Simulation summary

trigonal In<sub>3</sub>Ga<sub>5</sub>N<sub>4</sub>As<sub>4</sub> (P3m1); PET-MAD-S 1.6 (machine-learned potential) (remark: without LO-TO splitting); highest-frequency Γ mode without LO–TO splitting: 635 cm-1
trigonal InGa<sub>3</sub>Se<sub>4</sub> (P3m1); PBE+D3(BJ) (remark: without LO-TO splitting); highest-frequency Γ mode without LO–TO splitting: 304 cm-1
Heusler Ni<sub>2</sub>MgIn (Fm-3m); GGA-PBE; ΔE<sub>f</sub>: -0.15 eV/atom
orthorhombic SnPbO<sub>3</sub> (Amm2), (001) biaxial strain, ε = -1.2%; DFT-LDA; electron effective mass: 0.28 m_e
hexagonal SnGe (P6<sub>3</sub>mc), ε<sub>biax</sub> = +2.4% in the (11-20) plane, all other strains zero; GFN1-xTB (tight binding); ΔE vs. the undeformed cell: 14.49 meV atom⁻¹; mean in-plane normal stress in the tension-positive convention: 3.242 GPa
rhombohedral ScSbTe<sub>3</sub> (R3m); PBE+D3(BJ); ΔE<sub>f</sub>: -0.66 eV/atom
tetragonal Ag<sub>2</sub>Cd (I4/mmm); PBE+D4 (remark: doubtful); average v<sub>F</sub>: 14.01 10⁵ m/s
orthorhombic TaNb<sub>3</sub>C<sub>4</sub> (Pmm2); optB88-vdW; near-Fermi-level density of states (DOS, window half-width ≈ 0.4 eV): 0.230 states/eV per atom
rhombohedral Li<sub>2</sub>PNbS<sub>6</sub> (R3), +1% [1-100] uniaxial strain; PET-MAD-S 1.6+D3(BJ) (machine-learned potential); atomic volume: 20.9 Å³/atom
orthorhombic Ti<sub>5</sub>FeSn<sub>2</sub> (Amm2), at a pressure of 15 GPa; GGA-PBEsol; lattice constant a: 4.442 Å; lattice parameter b: 5.910 Å; lattice constant c: 9.160 Å; ρ: 7.356 g/cm³; mean nearest-neighbour distance: 2.598 Å; mean bond length between the Ti site and its 12 nearest neighbours: 2.782 Å
tetragonal TiV<sub>4</sub>Si<sub>3</sub> (I4/mcm), (001) biaxial strain, ε = +1.2%; MACE-MPA-0 (machine-learned potential); ΔE vs. the undeformed cell: 4.624 meV atom⁻¹; mean in-plane normal stress in the tension-positive convention: 4.521 GPa
monoclinic NiPdSi<sub>2</sub> (P2<sub>1</sub>), ε<sub>biax</sub> = +4.5% in the (100) plane, all other strains zero; GGA-PBEsol; near-Fermi-level density of states (DOS, window half-width ≈ 0.2 eV): 0.295 states/eV per atom; ΔE vs. the undeformed cell: 48.23 meV atom⁻¹; mean in-plane normal stress in the tension-positive convention: 11.35 GPa